[r2SCAN meta-GGA] B₃Mn₇ (P6₃mc): electrons per atom (filled shells, Mn 3d) = 5.7, band centre from the Fermi level (filled shells, Mn 3d) = -2.62 eV, electrons per atom (filled shells, B 2p) = 2.9, band centre from the Fermi level (filled shells, B 2p) = -3.84 eV
[r2SCAN meta-GGA] Ag₈In₂Sn (C2/m): formation energy = -0.01 eV per atom